According to HSE, GeIKO₆ (#149) has an elastic constant C33 of 53.98 GPa, an elastic constant C44 of 15.25 GPa, a Poisson's ratio (Hill average) of 0.279, a longitudinal speed of sound in a polycrystal of 5.055 km/s, a transverse speed of sound in a polycrystal of 2.798 km/s and an elastic Debye temperature of 378.1 K.

According to HSE, SrCdSi (I-4m2) has an elastic constant C33 of 113.2 GPa, an elastic constant C44 of 27.52 GPa, a Poisson's ratio (Hill average) of 0.260, a longitudinal speed of sound in a polycrystal of 4.187 km/s, a transverse speed of sound in a polycrystal of 2.386 km/s and an elastic Debye temperature of 263.6 K.